DFT results

We ran SevenNet-0 (machine-learned potential) on Li<sub>2</sub>NiIn [#216] (ε<sub>biax</sub> = -1.2% in the (111) plane) and found that its ΔE vs. the undeformed cell is 1.153 meV/atom and its mean in-plane normal stress in the tension-positive convention is -0.985 GPa.

We ran PET-OMat-S (machine-learned potential) on HfZrNb<sub>2</sub>N<sub>4</sub> [#25] (ε<sub>biax</sub> = +1% in the (001) plane) and found that its ΔE vs. the undeformed cell is 3.847 meV/atom and its mean in-plane normal stress in the tension-positive convention is 5.308 GPa.

When MgSnZn<sub>2</sub>O<sub>4</sub> [#8] (+4.5% [001] uniaxial strain, lateral dimensions fixed) is calculated with rev-vdW-DF2, the ΔE vs. the undeformed cell is 5.809 meV/atom and the stress along the uniaxial loading direction (positive for tension) is 3.011 GPa.

We ran PBE on AgCu2Sn [Pm] (+3.6% uniaxial strain along [001], other dimensions held) (remark: doubtful) and found that its ΔE vs. the undeformed cell is 5.613 meV/atom.

We ran PET-MAD-S 1.6 (machine-learned potential) on HfZrSi<sub>2</sub>O<sub>8</sub> [#82] (-2% strain applied along the [001] axis) and found that its ΔE vs. the undeformed cell is 3.496 meV/atom and its stress along the uniaxial loading direction (positive for tension) is -5.876 GPa.

We ran LDA on Ge<sub>3</sub>Si<sub>5</sub> [#8] (+3% strain applied along the [100] axis) and found that its ΔE vs. the undeformed cell is 9.377 meV/atom and its stress along the uniaxial loading direction (positive for tension) is 4.816 GPa.

When Mn2P2O7 [P21/c] (+1.6% biaxial strain in the (001) plane, other dimensions held) is calculated with MACE-MPA-0 (machine-learned potential) (remark: not the ground state), the ΔE vs. the undeformed cell is 4.490 meV/atom and the mean in-plane normal stress in the tension-positive convention is 3.586 GPa.

When YScGa<sub>2</sub>O<sub>6</sub> [#164] (ε<sub>biax</sub> = +3% in the (10-10) plane) is calculated with CHGNet 0.3.0 (machine-learned potential), the ΔE vs. the undeformed cell is 14.24 meV/atom and the mean in-plane normal stress in the tension-positive convention is 5.998 GPa.

We ran PET-OMAD-S (machine-learned potential) on Co<sub>4</sub>GeSi<sub>3</sub> [#146] (ε<sub>biax</sub> = +2% in the (0001) plane) and found that its ΔE vs. the undeformed cell is 9.958 meV/atom and its mean in-plane normal stress in the tension-positive convention is 7.159 GPa.

We ran PBEsol on a two-dimensional (2D) nanosheet of Sb<sub>2</sub>STe<sub>2</sub> (biaxially strained in plane by +0.75%) and found that its ΔE vs. the undeformed cell is 0.744 meV/atom and its mean normal membrane stress (tension positive) is 0.635 N/m.

We ran LDA on SnGeO<sub>4</sub> [#65] (ε<sub>biax</sub> = +1% in the (001) plane) and found that its ΔE vs. the undeformed cell is 2.338 meV/atom and its mean in-plane normal stress in the tension-positive convention is 3.450 GPa.

We ran GFN1-xTB (tight binding) on CuPt-ordered GaAlAs<sub>2</sub> [#160] (ε<sub>biax</sub> = +2.4% in the (0001) plane) and found that its ΔE vs. the undeformed cell is 9.432 meV/atom and its mean in-plane normal stress in the tension-positive convention is 2.674 GPa.

When Zn3P2O8 [C2/c] (+2.4% uniaxial strain along [001]) is calculated with MACE-MPA-0 (machine-learned potential), the ΔE vs. the undeformed cell is 0.888 meV/atom and the stress along the uniaxial loading direction (positive for tension) is 0.918 GPa.

When AuHgPb<sub>8</sub> [#21] (ε<sub>biax</sub> = +3% in the (010) plane) is calculated with PBE (remark: doubtful), the ΔE vs. the undeformed cell is 7.716 meV/atom.

We ran LAK on Zn<sub>6</sub>WTeN<sub>8</sub> [#6] (+2.4% strain applied along the [001] axis) and found that its ΔE vs. the undeformed cell is 4.519 meV/atom and its stress along the uniaxial loading direction (positive for tension) is 4.828 GPa.

When GaAlP<sub>2</sub> [#31] (ε<sub>biax</sub> = -3% in the (001) plane) is calculated with PET-OMAD-S+D3(BJ) (machine-learned potential), the ΔE vs. the undeformed cell is 14.15 meV/atom and the mean in-plane normal stress in the tension-positive convention is -3.957 GPa.

When MgZn<sub>5</sub>O<sub>6</sub> [#146] (ε<sub>biax</sub> = -1% in the (0001) plane) is calculated with rigid-ion Morse (force field), the ΔE vs. the undeformed cell is 1.342 meV/atom and the mean in-plane normal stress in the tension-positive convention is -1.872 GPa.

We ran LDA on AgLaNCl [#160] (ε<sub>biax</sub> = +3% in the (0001) plane) and found that its ΔE vs. the undeformed cell is 14.93 meV/atom and its mean in-plane normal stress in the tension-positive convention is 4.091 GPa.

When Cu2NiSn [Pmmn] (+3% biaxial strain in the (001) plane) is calculated with PET-MAD-S 1.6 (machine-learned potential), the ΔE vs. the undeformed cell is 13.50 meV/atom and the mean in-plane normal stress in the tension-positive convention is 5.011 GPa.

We ran PBEsol on WMo<sub>2</sub>Si<sub>6</sub> [#21] (+1% strain applied along the [100] axis) and found that its ΔE vs. the undeformed cell is 1.580 meV/atom and its stress along the uniaxial loading direction (positive for tension) is 3.781 GPa.

We ran PBEsol+D3(BJ) on LiBeAs [#129] (ε<sub>biax</sub> = +1.5% in the (110) plane) and found that its ΔE vs. the undeformed cell is 1.735 meV/atom and its mean in-plane normal stress in the tension-positive convention is 1.321 GPa.

When Bi4AsO4I [C2/m] (-1.5% uniaxial strain along [001]) is calculated with r²SCAN, the ΔE vs. the undeformed cell is 1.156 meV/atom and the stress along the uniaxial loading direction (positive for tension) is -1.216 GPa.

When NiCu<sub>7</sub> [#225] (+2% biaxial strain in (001), no Poisson relaxation) is calculated with PET-OMat-S (machine-learned potential), the ΔE vs. the undeformed cell is 8.839 meV/atom and the mean in-plane normal stress in the tension-positive convention is 5.762 GPa.

We ran PBEsol on Be<sub>3</sub>MnAu<sub>3</sub>Hg [#146] (ε<sub>biax</sub> = +3% in the (0001) plane) (remark: doubtful) and found that its ΔE vs. the undeformed cell is 13.87 meV/atom.